Calculated properties

a-InGaZnO (In:Ga:Zn = 5:1:6), O atom (bonded to 3 In and 1 Ga; 2.72 Å from the defect) at an O vacancy (charge 0; the missing O was bonded to 2 In, 1 Ga and 1 Zn; nearest metals Ga at 1.6 Å, In at 1.8 Å, Zn at 2.3 Å, In at 2.7 Å and In at 3.5 Å) by r2SCAN (remark: not checked against measurements; a learned potential made the glass; with the core hole its sign may differ) -> initial-state O 1s binding-energy shift (relative to its element's mean in the defect-free film) 0.27 eV, initial-state O 1s binding-energy shift (relative to the same atom without the defect) -0.03 eV
gas-phase EI fragmentation pathway Mo(CO)₃(PH₃) + e⁻ → [Mo(CO)₃]⁺ + PH₃ + 2e⁻ by PBE0-D3(BJ)//ωB97X-D3(BJ) (remark: not checked against measurements) -> thermochemical threshold energy at 0 K 9.41 eV
an isolated pair of neutral Mg and Te atoms, lowest electronic state found, relative to the separate atoms by scalar-relativistic CCSD(T) (remark: not checked against measurements; the basis may hold a barely bound electron too tightly) -> interaction energy (0.4 Å apart) 2236.4 eV
Be on B's site in free-standing monolayer h-BN by r2SCAN+rVV10 (remark: depends on the cell's size; not checked against measurements) -> formation energy when neutral (from hcp Be and α-B) 3.53 eV
amorphous Ta₂O₅ with 4.7 OH/nm², reaction [C4H9O3P]H* + MoCl5 → [C4H9O3P]MoCl4* + HCl at a full inhibitor layer of butylphosphonic acid (bound by BuPO3H2 + OH* → PC4H10O3* + H2O; 4.7 per nm²), less one molecule per cell,, 1.27 nm² cell by r2SCAN+rVV10 (remark: not checked against measurements; a chelated product may be lower; one patch of a glass that a learned potential made; the reference layer relaxed to a lower form; the separated products may be too high; the slab has a lower form) -> reaction energy (from the separated reactants to the separated products) -0.27 eV
surface reaction Al(CH₃)₂* + TiF₄* → Al(CH₃)₂F* + TiF₃* on the Al-terminated γ-TiAl(110) surface by r2SCAN+rVV10//rev-vdW-DF2 (remark: the same calculation in rev-vdW-DF2 missed its lab check; the slab's lower magnetic state isn't used) -> activation barrier from the separately adsorbed reactants 0.46 eV
low-density non-crystalline InGaZnO₄ (mass density 5.53 g/cm³), O atom (of a hydroxyl; neighbours Zn at 1.94 Å (which has 4 O), Ga at 2.02 Å (5 O); H at 0.964 Å; 0.96 Å from the defect) at interstitial H (charge -1; as a hydroxyl; nearest metals Zn at 2.4 Å, Zn at 2.4 Å, Ga at 2.5 Å, In at 2.9 Å and Ga at 2.9 Å) by LAK on r2SCAN geometries (remark: such values missed their lab check; a learned potential made the glass; metals trap two of the electrons, and in HSE06 such forms are almost never as stable as charge +1; includes a lasting rearrangement of the glass; the sign means little, as η is near 1) -> quadrupole coupling C_Q of ¹⁷O 6.45 MHz, field-gradient asymmetry η 0.95
4H-SiC [P63mc], interstitial Ni, 4H polytype, charge +1, spin 1/2, about Cs symmetry, nucleus: Si with 4 C at 1.85 to 1.89 Å, 3.74 Å from the atom with the most spin by PBEsol on HSE06 geometries (remark: the isotropic part lacks core polarization) -> isotropic ²⁹Si hyperfine coupling a 6.49 MHz, axial ²⁹Si hyperfine coupling b (A∥ = a + 2b) -0.02 MHz
gaseous NiPr2, name: diisopropylaminyl radical by ωB97M-V//ωB97X-D3(BJ) -> N 2p share of the extra electron's orbital in the relaxed anion 77 %, H 1s share of the extra electron's orbital in the relaxed anion 9 %, C 2p share of the extra electron's orbital in the relaxed anion 8 %, root-mean-square radius of the extra electron's orbital in the relaxed anion 1.6 Å
reaction CH* → C* + H* on Si-terminated TiSi(210) (axes b < c < a) by harmonic transition-state theory on optB88-vdW//rev-vdW-DF2 (remark: the same calculation in rev-vdW-DF2 missed its lab check on barriers; the surface itself rearranges) -> log10 of the backward rate constant in s⁻¹ (300 °C, per site at unit coverages) 6.5
reaction of surface-bound MoNCl₃ with one hydrogen adatom that leaves MoNCl₂ and HCl adsorbed on the Mo/N-terminated (001) face of beta-phase Mo₂N by r2SCAN+rVV10//rev-vdW-DF2 (remark: this method puts whole depositions too far uphill) -> reaction energy (each species adsorbed separately) 2.29 eV
dissociative electron capture by gaseous GaCl₂(OSiH₃) to give GaCl(OSiH₃) + Cl⁻ by PBE0-D3(BJ)//ωB97X-D3(BJ) (remark: not checked against measurements) -> thermochemical threshold energy at 0 K 0.59 eV
wurtzite CdS [P63mc], Ru on Cd's site by DD-RSH-CAM (remark: a charge may not be stable) -> zero phonon line (electron capture at charge +2) 1.94 eV, relaxation energy (electron capture at charge +2) 0.55 eV, mean phonon energy (electron capture at charge +2) 35 meV, lower bound on the Huang Rhys factor (electron capture at charge +2) 15.4, classical barrier to nonradiative capture (electron capture at charge +2) 0.90 eV, emission peak if radiative (electron capture at charge +2) 1.40 eV
adsorbate-free Al(111), Cl atom (bonded to Ti; one of 2 alike) of intact adsorbed TiCl4, coverage 0.91 per nm² by r2SCAN on r2SCAN+rVV10 geometries -> Bader charge of Cl (ground state) -0.64 e, Bader charge of Cl (with the core hole, counting its charge) -0.03 e, adsorbate's gain of Bader electrons with the core hole (which overstates the charge transfer) 0.64
gas-phase reaction GeH4 + NH3 → GeH3(NH2) + H2 by r2SCAN-D4//PBE0-D3(BJ) (remark: not checked against measurements; the barrier from the reactants' complex may be much higher) -> activation enthalpy at 298 K (one step, from separated reactants) 198.1 kJ/mol
a-InGaZnO (In:Ga:Zn = 4:2:3), Zn atom (bonded to 4 O; 2.35 Å from the defect) at interstitial H (charge -1; as a hydroxyl; nearest metals Zn at 2.3 Å, Zn at 2.5 Å, Zn at 2.7 Å, In at 2.7 Å and In at 2.8 Å) by r2SCAN (remark: not checked against measurements; a learned potential made the glass; it may ionize in a larger cell; metals trap two of the electrons, and in HSE06 such forms are almost never as stable as charge +1; without the cell's charged background, about 0.2 eV higher per unit of positive charge; with the core hole its sign may differ) -> initial-state Zn 1s binding-energy shift (relative to its element's mean in the defect-free film) 0.38 eV, initial-state Zn 1s binding-energy shift (relative to the same atom without the defect) 0.27 eV
amorphous Al₂O₃ with 7.2 OH/nm², reaction CF3C2H4SH → C3H4F3S* + H* (by S-H scission), 1.11 nm² cell, gas at 10 Pa by transition-state theory on ωB97M-V//r2SCAN+rVV10 (remark: r2SCAN+rVV10 missed its lab check on sticking probabilities; a lower path may exist; one patch of a glass that a learned potential made; the product can fall back, so it assumes a further step that takes 1 s; the slab has a lower form; with estimated vibrations) -> log10 of the net rate per site in s⁻¹, ignoring competing reactions (150 °C) -8.9, log10 of the net rate per site in s⁻¹, ignoring competing reactions (250 °C) -10.1, log10 of the net rate per site in s⁻¹, ignoring competing reactions (350 °C) -10.9, log10 of the net rate per site in s⁻¹, ignoring competing reactions (450 °C) -11.4
monoclinic HfO₂ [P2₁/c], Co substituting for Hf (Co_Hf), net spin 4 μB at charge -1 and 3 μB at charge -2 by HSE06 (remark: such energies were too low in their lab check) -> vertical emission energy if radiative (electron capture at charge -1) 2.55 eV, vertical photoionization energy (electron release from charge -2) 4.49 eV
amorphous In-Ga oxide (In:Ga = 1:5), Ga atom (with a share of the trapped electrons; neighbours O at 1.89, 1.91 and 2.02 Å; nearest metal Ga at 2.43 Å; 3.52 Å from the defect) at interstitial H (charge -1; as a hydroxyl; nearest metals Ga at 2.5 Å, In at 2.6 Å, Ga at 2.7 Å, Ga at 3.0 Å and Ga at 3.1 Å) by HSE06 on r2SCAN geometries (remark: such values missed their lab check; a learned potential made the glass; metals trap two of the electrons, and in HSE06 such forms are almost never as stable as charge +1) -> quadrupole coupling C_Q of ⁷¹Ga -34.1 MHz, field-gradient asymmetry η 0.45
gaseous GaI2, name: gallium diiodide by binary-encounter-Bethe (BEB) theory on Hartree-Fock orbitals with an ωB97M-V threshold (remark: not checked against measurements) -> peak total electron-impact ionization cross section 13.5 Å², electron energy at the peak of the ionization cross section 55 eV
half-monolayer (2×1) phase of O in triply coordinated sites on Mo(110), C atom (bonded to H, C and N; one of 2 alike) of intact adsorbed imidazole, coverage 0.89 per nm² by RPBE ΔSCF on r2SCAN+rVV10 geometries (remark: not checked against measurements; at best metastable, as a reacted form is lower) -> core-level C 1s binding-energy shift (relative to C bonded to H, C and N in gaseous imidazole, 1.37 and 1.37 Å from its heavy neighbours, after adding the adsorbate-free surface's work function) -0.34 eV
P42/nmc tetragonal ZrO₂ containing 6.25% titanium on the metal sites, clamped to the polar phase's (111) plane at 0% biaxial strain, in its own lowest orientation, one quasi-random Zr30Ti2O64 cell by r2SCAN+rVV10 (remark: not checked against measurements) -> calculated band gap (counting any defect levels) 3.87 eV
OH⁻-mediated Ge–Si bond breaking with N(CH₃)₄⁺ participation in the SiGe model compound Ge(SiH₃)(OH)₂-SiH₃ in water, 3 further explicit waters, etchant at 1 mol/L, its parts already together, associative path by ωB97M-V/SMD//B3LYP-D4 (remark: this method missed its lab check; ωB97M-V's barriers for Ge and SiGe are far above those from measured etch rates) -> Gibbs energy barrier at 25 °C (largest rise from the reactants or any minimum reached first) 68.1 kJ/mol, log10 of the Eyring rate per bond in s⁻¹ (25 °C, 1 mol/L of preassociated etchant) 0.9
amorphous In-Zn mixed oxide with a molar In-to-Zn ratio of 1:1, O atom (bonded to 2 In and 2 Zn; 3.83 Å from the defect) at interstitial H (charge +1; as a hydroxyl; nearest metals In at 2.6 Å, Zn at 2.6 Å, In at 2.7 Å, In at 2.9 Å and In at 3.0 Å) by r2SCAN (remark: not checked against measurements; a learned potential made the glass; includes a lasting rearrangement of the glass; without the cell's charged background, about 0.2 eV higher per unit of positive charge; with the core hole its sign may differ) -> initial-state O 1s binding-energy shift (relative to its element's mean in the defect-free film) 0.38 eV, initial-state O 1s binding-energy shift (relative to the same atom without the defect) -0.04 eV